DFT results

| Formula | Symmetry | Case | Theory | Remark | Result |
|---|---|---|---|---|---|
| TaSiC2 | P3m1 | arsenic atom occupying a carbon lattice site (As(C)) (site 5 of 6), 1 in 18 | PBEsol | - | density of states N(E) averaged over approximately E_F ± 0.4 eV 0.330 states/eV per atom |
| TiTaCo6 | P4/mmm | - | RPBE | - | density of states N(E) averaged over approximately E_F ± 0.4 eV 1.317 states/eV per atom |
| Hf3WC4 (hafnium tungsten carbide) | P4/mmm | - | PBEsol | - | density of states N(E) averaged over approximately E_F ± 0.4 eV 0.323 states/eV per atom |
| Ti5Si3 | P63/mcm | - | r2SCAN | - | density of states N(E) averaged over approximately E_F ± 0.4 eV 0.616 states/eV per atom |
| Sr2ZrRuO6 (strontium zirconium ruthenium oxide) | I4/m | fluorine atom occupying an oxygen lattice site (F(O)) (4-fold site), 16.7% F | MS2 | - | density of states N(E) averaged over approximately E_F ± 0.4 eV 0.236 states/eV per atom; DOS spin polarization near E_F -42.43 %; net spin magnetic moment per cell 1.023 μ_B; maximum site-projected spin moment 0.802 μ_B |
| Ni2Pd2RuPtSi3 | Amm2 | - | PBE | - | density of states N(E) averaged over approximately E_F ± 0.4 eV 0.457 states/eV per atom |
| LaPt5 | P6/mmm | - | WC | - | density of states N(E) averaged over approximately E_F ± 0.4 eV 0.695 states/eV per atom |
| Hf2Ti5N7 (hafnium titanium nitride) | C2/m | carbon atom occupying a nitrogen lattice site (C(N)) (site 4 of 4), 14.3% C | r2SCAN | - | density of states N(E) averaged over approximately E_F ± 0.4 eV 0.370 states/eV per atom |
| ZrTa2C3 | C2/m | Sc substituting for Zr, 25% Sc | WC | - | density of states N(E) averaged over approximately E_F ± 0.4 eV 0.269 states/eV per atom |
| SbTe2I | Pmma | neutral I vacancy, 32-atom cell | PBEsol | doubtful | density of states N(E) averaged over approximately E_F ± 0.4 eV 0.353 states/eV per atom |
| ZrSSe | P63mc | neutral zirconium self-interstitial (Zr(i)), 24-atom cell | PBE+D3(BJ) | doubtful | density of states N(E) averaged over approximately E_F ± 0.4 eV 0.487 states/eV per atom |
| Pt6CoPdSi8 (platinum cobalt palladium silicide) | Pm | - | PBEsol | - | density of states N(E) averaged over approximately E_F ± 0.4 eV 0.253 states/eV per atom; excess enthalpy over a mechanical mixture of P21/m Pt3PdSi4 and P21/m Pt3CoSi4 1.723 meV/atom |